{"compound": "NF3 adsorbed on monolayer WS2 (freestanding)", "system": "0.72 intact molecules per nm²", "method": "r2SCAN+rVV10", "closest-contact distance between adsorbate N and surface S atoms not bonded to each other [Å]": 3.30, "largest adsorption-induced change in F-N bond length [Å]": 0.001}